First-principles data

[r2SCAN] triclinic Al4As2GaN3 (P1): excess enthalpy over a mechanical mixture of C2 Al5N3As2 and C2 Ga5N3As2 = 17.22 meV per atom